{"compound": "pyrite-type NiP2", "method": "r²SCAN", "shear modulus G [GPa]": 120, "Young's modulus of elasticity [GPa]": 287}
{"compound": "LaGaSe2", "space_group": "Pm", "method": "r2SCAN+rVV10", "shear modulus G [GPa]": 40, "Young's modulus of elasticity [GPa]": 100}
{"compound": "ThGe2", "space_group": "Cmmm", "method": "PBEsol", "shear modulus G [GPa]": 52, "Young's modulus of elasticity [GPa]": 133}
{"compound": "In2BiAs", "space_group": "I-42d", "method": "PBEsol", "shear modulus G [GPa]": 20, "Young's modulus of elasticity [GPa]": 52}
{"compound": "chalcopyrite ZnGeP2", "space_group": "I-42d", "method": "r2SCAN+rVV10", "shear modulus G [GPa]": 55, "Young's modulus of elasticity [GPa]": 137}
{"compound": "TiPt5Si", "space_group": "P4/mmm", "method": "r²SCAN", "shear modulus G [GPa]": 104, "Young's modulus of elasticity [GPa]": 273}
{"compound": "Ta3Mo", "space_group": "Immm", "method": "r²SCAN", "shear modulus G [GPa]": 73, "Young's modulus of elasticity [GPa]": 197}
{"compound": "Ti3Cu4Al2", "space_group": "Cmcm", "method": "r²SCAN", "shear modulus G [GPa]": 79, "Young's modulus of elasticity [GPa]": 199}